Calculated properties

K2SO4 [Pnma]
functional: r2SCAN0
remark: the highest polar mode's
TO phonon wavenumber at the Brillouin zone centre: 1218 cm-1

NiO [Fm-3m]
functional: r2SCAN+D4
TO phonon wavenumber at the Brillouin zone centre: 390 cm-1
observed: zone-centre TO phonon = 401 cm⁻¹ (NaCl type)

3C-carborundum [No. 216]
functional: r2SCAN+D3
TO phonon wavenumber at the Brillouin zone centre: 807 cm-1
observed: zone-centre TO phonon = 795 cm⁻¹ (zincblende, Raman)

zinc-blende cadmium(II) telluride [No. 216]
functional: PET-OMAD, harmonic, on a structure that the potential relaxed and DFT didn't
TO phonon wavenumber at the Brillouin zone centre: 143 cm-1
observed: zone-centre TO phonon = 143 cm⁻¹ (zincblende, single crystal, 300 K, far-infrared reflectivity)